- thermal ALD of Rh on Rh(111) using sequential pulses of Rh(hfac)(CO)2, HI and H2, doses: 10 Pa for 2 s then 100 Pa for 10 s then 100 Pa for 10 s, with 5 s purges, hfac: hexafluoroacetylacetonate: a mean-field microkinetic model on RPBE//rev-vdW-DF2 (worse than guessing on published processes) (remark: this model missed its lab check; the model has no sink for the precursor's carbon, so any that stays limits growth; self-limited growth) net growth per cycle (GPC) of Rh at 400 °C 0.29 atoms/nm²